Simulation summary

We ran PBEsol on Zr at the Cu(111)/TaN(0001) coincidence interface with N-terminated WC-type TaN (0.66 nm² of interface per solute atom, surface cell ratio 4:3, relative rotation 30°, residual TaN strain -0.6% / -0.6%) (remark: the same calculation in r2SCAN missed its lab check; an idealized interface, with no sites tried inside the TaN; the two sides sheared, so it depends on the coverage; the fracture surfaces are metastable) and found that its solute-induced change in the work of separation per solute atom in the Rice-Wang model, solute on the Cu side after fracture (negative = embrittling) is 2.68 eV.
When substitutional W on the Al site at the Σ3 (111)[1-10] symmetric tilt grain boundary of CsCl-type NiAl (one segregated atom for every 0.57 nm² of boundary) is calculated with r2SCAN (remark: not checked against measurements), the Rice-Wang change in work of separation per solute atom, solute left in its as-cleaved position (negative if embrittling) is 1.67 eV, the work of separation with solute minus that without, per area (solute not moved to another surface site after cleavage) is 0.47 J m-2 and the solute segregation energy to the free surface of NiAl, substitutional bulk reference, no migration to another surface site after cleavage (negative favours segregation) is 0.96 eV.
When Al substituting for Si at the B20 CoSi(001)/Ti-terminated TiN(111) coincidence interface (1.15 nm² of interface per solute atom, surface cell ratio 6:15, relative rotation 0°, residual TiN strain 1.5% / -2.4%) is calculated with PBEsol (remark: the same calculation in r2SCAN missed its lab check; an idealized interface, with no sites tried inside the TiN; the interface was relaxed in a higher electronic state; the conductor would break within itself first), the solute-induced change in the work of separation per solute atom in the Rice-Wang model, solute on the CoSi side after fracture (negative = embrittling) is 0.18 eV.
When N segregated at the Σ5 (310)[001] symmetric tilt grain boundary in bcc Mo (one segregated atom for every 0.78 nm² of boundary) is calculated with RPBE (remark: only its sign in r2SCAN was checked against measurements), the Rice-Wang change in work of separation per solute atom, solute left in its as-cleaved position (negative if embrittling) is -0.96 eV.
We ran RPBE on Si at the Σ3 (112)[1-10] symmetric tilt grain boundary in fcc Cu (one solute atom per 0.63 nm²) (remark: only its sign in r2SCAN was checked against measurements) and found that its Rice-Wang strengthening energy per solute atom (positive = strengthening, negative = embrittling), solute in its most stable site on either fracture surface is -0.10 eV.
When Co at the coincidence interface of Ir(111) with Ti-terminated TiN(111) (one solute atom per 1.02 nm², matched at 16:13 surface cells, rotated by 13.9°, TiN strained by 0.8% and 0.8%) is calculated with PBEsol (remark: the same calculation in r2SCAN missed its lab check; an idealized interface, with no sites tried inside the TiN; the conductor would break within itself first), the solute-induced change in the work of separation per solute atom in the Rice-Wang model, solute on the TiN side after fracture (negative = embrittling) is 0.79 eV.
We ran r2SCAN on As_Si at the CoSi2(111) (Si-terminated)/TaN(0001) (WC-type, N-terminated) coincidence interface (0.86 nm² of interface per solute atom, surface cell ratio 7:12, relative rotation 10.9°, residual TaN strain -2.2% / -2.2%) (remark: this method missed its lab check; an idealized interface, with no sites tried inside the TaN; a lower structure may exist; the clean interface may be only metastable; the conductor would break within itself first; the fracture surfaces are metastable) and found that its solute-induced change in the work of separation per solute atom in the Rice-Wang model, solute on the CoSi2 side after fracture (negative = embrittling) is -1.13 eV and its ΔW_sep (solute on the CoSi2 fracture surface) is -0.21 J m-2.
We ran PBEsol on Cl at the Σ5 (210)[001] symmetric tilt grain boundary in fcc Rh (one solute atom per 0.81 nm²) (remark: only its sign in r2SCAN was checked against measurements) and found that its Rice-Wang strengthening energy per solute atom (positive = strengthening, negative = embrittling), solute in its most stable site on either fracture surface is -3.70 eV.
We ran RPBE on O interstitial at the (101)[010] symmetric tilt GB in θ-CuAl2 (one segregated atom for every 0.92 nm² of boundary) (remark: not checked against measurements; a lower structure of the clean boundary exists) and found that its Rice-Wang change in work of separation per solute atom, solute left in its as-cleaved position (negative if embrittling) is 0.27 eV.
We ran RPBE on hcp Ru (11-22)[1-100] symmetric tilt grain boundary containing Si (one segregated atom for every 0.95 nm² of boundary) (remark: only its sign in r2SCAN was checked against measurements) and found that its Rice-Wang strengthening energy per solute atom (positive = strengthening, negative = embrittling), solute in its most stable site on either fracture surface is -1.17 eV.
We ran r2SCAN on Co impurity at the Sigma 3 (111) symmetric tilt boundary about [1-10] in bcc Nb (one segregated atom for every 0.76 nm² of boundary) (remark: only its sign was checked against measurements; a lower structure of the clean boundary exists; the host has moments that may be an artifact) and found that its Rice-Wang strengthening energy per solute atom (positive = strengthening, negative = embrittling), solute in its most stable site on either fracture surface is 0.41 eV and its solute-induced change in work of separation, with the solute at its most stable site on either fracture surface is 0.09 J m-2.
We ran r2SCAN on F impurity at the Sigma 3 (112) symmetric tilt boundary about [1-10] in bcc W (one segregated atom for every 0.74 nm² of boundary) (remark: only its sign was checked against measurements) and found that its Rice-Wang strengthening energy per solute atom (positive = strengthening, negative = embrittling), solute in its most stable site on either fracture surface is -6.03 eV and its solute-induced change in work of separation, with the solute at its most stable site on either fracture surface is -1.31 J m-2.
We ran r2SCAN on Ni at the coincidence interface of Cu(111) with Ru(0001) (one solute atom per 0.72 nm², matched at 13:12 surface cells, rotated by 16.1°, Ru strained by -2.7% and -2.7%) (remark: this method missed its lab check; an idealized interface, with no sites tried inside the Ru; the conductor would break within itself first) and found that its solute-induced change in the work of separation per solute atom in the Rice-Wang model, solute on the Ru side after fracture (negative = embrittling) is 0.86 eV and its change in work of separation per area for cleavage that leaves the solute on ruthenium is 0.19 J m-2.
We ran PBEsol on NiSi (MnP-type), (011) twin boundary, Cl on Ni site (one segregated atom for every 0.66 nm² of boundary) (remark: not checked against measurements; a lower, rearranged form isn't counted) and found that its Rice-Wang strengthening energy per solute atom (positive = strengthening, negative = embrittling), solute in its most stable site on either fracture surface is -4.61 eV.
We ran r2SCAN on manganese at the coincidence interface of copper (111) with silicon-terminated 3C-SiC(111) (0.72 nm² of interface per solute atom, surface cell ratio 13:9, relative rotation 13.9°, residual SiC strain -1.4% / -1.4%) (remark: this method missed its lab check; an idealized interface, with no sites tried inside the SiC; may not be fully relaxed; the conductor would break within itself first; includes a transfer of charge that parted faces wouldn't have) and found that its solute-induced change in the work of separation per solute atom in the Rice-Wang model, solute on the SiC side after fracture (negative = embrittling) is 0.11 eV and its ΔW_sep (solute on the SiC fracture surface) is 0.02 J m-2.
When Cl-segregated Rh(111)/wz-AlN(000-1) coincidence interface, N-terminated (0.75 nm² of interface per solute atom, surface cell ratio 4:3, relative rotation 30°, residual AlN strain -0.1% / -0.1%) is calculated with PBEsol (remark: the same calculation in r2SCAN missed its lab check; an idealized interface, with no sites tried inside the AlN), the solute-induced change in the work of separation per solute atom in the Rice-Wang model, solute on the Rh side after fracture (negative = embrittling) is -3.29 eV.